DFT results

| Crystal | System | Theory | Remark | ²⁹Si a_iso [MHz] | b(²⁹Si) (A∥ = a + 2b) [MHz] |
|---|---|---|---|---|---|
| 3C-silicon carbide | Cu at the Si position, 3C polytype, charge 0, spin 3/2, about Td symmetry, nucleus: Si with 4 C at 1.88 to 1.89 Å, 6.17 Å from the atom with the most spin, mean of 12 alike | HSE06 | the isotropic part lacks core polarization | -0.27 | -0.28 |